Computed values

In<sub>3</sub>TiCu<sub>2</sub>O<sub>6</sub> [C2/m] by hybrid DFT (HSE06) (remark: doubtful) → net moment 0.12 μB per atom